[PBE] B35 FeGe, moments aligned ferromagnetically: magnetization M = 0.65 μB per atom [expt.: FeGe (B20, P213): saturation moment per atom 0.5 μB (bulk, field-saturated helimagnet)]